First-principles data

At the r2SCAN level, Cd2GeAs4 [Pnma] shows a bulk modulus of 50 GPa.